Calculated properties

Ca3Sb2 [Pnma] was studied in r²SCAN+rVV10, where its energy separation ΔE to the next valence band equals 0.00 eV.

CaGeAs [P4/nmm] was studied in DFT (r2SCAN), where its minimum Ge–As interatomic distance equals 2.35 Å and its minimum Ca–As interatomic distance equals 2.94 Å.

FeNi₄Ga [C2/m, no. 12] was studied in DFT (r2SCAN), where its formation enthalpy equals -0.1 eV per atom.

NaMgAs [P4/nmm, no. 129] was studied in hybrid DFT (HSE06), where its computed minimum vertical gap between the valence and conduction bands equals 1.78 eV and its computed energy gap including spin-orbit interaction equals 1.69 eV.

Within DFT (r2SCAN), BaCu₃S₃ [Pm3̄n, no. 223] is found to have a (V_xx − V_yy)/V_zz at the S site of 0.00, a magnitude of e²qQ/h at the S site of 6.28 MHz and a highest NQR transition frequency for S of 3.14 MHz.

Within DFT (r2SCAN), BaNi₄Si₁₂ [Im3̄, no. 204] is found to have an intensity reflection coefficient at 450 nm of 61 %, an intensity reflection coefficient at 550 nm of 56 %, an intensity reflection coefficient at 633 nm of 60 % and an intensity reflection coefficient at 650 nm of 59 %.

Within DFT (r2SCAN), ZnSO₄ (zinc sulphate) [F4̄3m, no. 216] is found to have a mean net atomic charge of Zn from Bader analysis of 1.54 e, a mean net atomic charge of S from Bader analysis of 4.20 e and a mean net atomic charge of O from Bader analysis of -1.43 e.

BaLa₂VO₅ [Immm, no. 71] was studied in r²SCAN+U shifted to the HSE06 gap, where its RI (long-wavelength limit) equals 2.35, its high-frequency dielectric constant equals 5.54, its index of refraction at 589 nm equals 2.23, its Δn(λ → ∞) equals 0.227, its Δn(589 nm) equals 0.362 and its direct-transition absorption onset at α = 1 × 10⁴ cm⁻¹ equals 1.13 eV.

Within DFT (r2SCAN), ScMg₃In [R3m, no. 160] is found to have an avg. Bader vol. (Sc) of 18.0 Å3, an avg. Bader vol. (Mg) of 16.4 Å3 and an avg. Bader vol. (In) of 45.4 Å3.

Within DFT (r2SCAN), CeAu₂Al₂ [P4/nmm, no. 129] is found to have a resistivity × MFP, worst axis of 24.7 ×10⁻¹⁶ Ω m².

Pu(PO₄)F [Pnma, no. 62] was studied in r²SCAN+U, where its minimum P–O interatomic distance equals 1.51 Å, its minimum Pu–O interatomic distance equals 2.20 Å and its minimum Pu–F interatomic distance equals 2.27 Å.

Ca2Pd3ZnGa4 [P-4m2] was studied in DFT (r2SCAN), where its magnitude of e²qQ/h at the Zn site equals 2.88 MHz and its highest NQR transition frequency for Zn equals 0.865 MHz.

Cs₃NaU₂Se₆ [C2/m, no. 12] was studied in r²SCAN+rVV10, where its intraband plasma frequency equals 0.34 eV, its v_F,rms equals 1.10 ×10⁵ m/s, its product of resistivity and mean free path equals 490 ×10⁻¹⁶ Ω m², its lowest free-carrier plasma energy equals 0.06 eV, its maximum plasma frequency equals 0.47 eV and its best-axis ρλ equals 267 ×10⁻¹⁶ Ω m².

YMg₄Cu [Cmmm, no. 65] was studied in DFT (r2SCAN), where its second-order elastic constant C11 equals 78.9 GPa, its second-order elastic constant C12 equals 25.1 GPa, its second-order elastic constant C13 equals 43.5 GPa, its second-order elastic constant C22 equals 75.9 GPa, its second-order elastic constant C23 equals 48.0 GPa and its second-order elastic constant C33 equals 57.5 GPa.

Within DFT (r2SCAN), ScMgGe₂ [P4/mmm, no. 123] is found to have a bulk modulus B_0 of 77 GPa.

Within DFT (r2SCAN), CrMnPt₆ [P4/mmm, no. 123] is found to have a resistivity × MFP, worst axis of 19.9 ×10⁻¹⁶ Ω m².

Ni₈GeP₂ [Immm, no. 71] was studied in DFT (r2SCAN), where its atomic volume equals 11 Å^3/atom.

Ag₃In₂GaSe₆ [C2, no. 5] was studied in r²SCAN+rVV10, where its computed bandgap energy equals 0.5 eV.

Ba₂LaAg₆ [P6/mmm, no. 191] was studied in DFT (r2SCAN), where its G equals 14.0 GPa, its tensile modulus equals 37.8 GPa, its negative ratio of transverse to axial strain equals 0.35, its ρ equals 7.04 g cm⁻³, its bulk modulus (K) equals 38.2 GPa and its universal elastic anisotropy index equals 0.47.

Within r²SCAN+rVV10, C₃₀H₂₄Cl₂CuN₄O₂ [P1̄, no. 2] is found to have a mean net atomic charge of N from Bader analysis of -1.30 e, a mean net atomic charge of H from Bader analysis of 0.08 e, a mean net atomic charge of Cu from Bader analysis of 1.07 e, a mean net atomic charge of C from Bader analysis of 0.20 e, a mean net atomic charge of O from Bader analysis of -1.20 e and a mean net atomic charge of Cl from Bader analysis of -0.65 e.

BaLa₂VN₄ [Cmcm, no. 63] was studied in DFT (r2SCAN), where its number of electrons in occupied 5p states per Ba atom equals 5.9, its mean energy of the filled barium 5p states measured from the Fermi level equals -14.25 eV, its number of electrons in occupied 5d states per La atom equals 1.5, its mean energy of the filled lanthanum 5d states measured from the Fermi level equals -3.23 eV, its number of electrons in occupied 4f states per La atom equals 0.2 and its mean energy of the filled lanthanum 4f states measured from the Fermi level equals -2.83 eV.

Within r²SCAN+rVV10, BaGa₂GeSe₆ (BGGSe) [C2/c, no. 15] is found to have an electron effective mass along an axis tilted 2 degrees from [101̄] of 0.48 m_0, an electron effective mass at 21° from c* of 1.0 m_0 and an effective mass of electrons along the crystallographic b axis of 2.0 m_0.

BaZn2F7 [Cmmm] was studied in DFT (r2SCAN), where its unscreened Drude plasma energy equals 1.61 eV, its lowest unscreened intraband plasma energy over electric-field directions equals 0.48 eV, its position of the lowest plasmon resonance equals 1.61 eV, its energy width of the transparent range above the plasmon equals 6.70 eV, its solar-weighted absorptance of an optically thick sample equals 79 % and its VLT (10 nm film) equals 94 %.

Y₂RuSnC [P4/mmm, no. 123] was studied in DFT (r2SCAN), where its G equals 51.8 GPa, its tensile modulus equals 135 GPa, its negative ratio of transverse to axial strain equals 0.30, its ρ equals 6.88 g cm⁻³, its bulk modulus (K) equals 109 GPa and its universal elastic anisotropy index equals 1.7.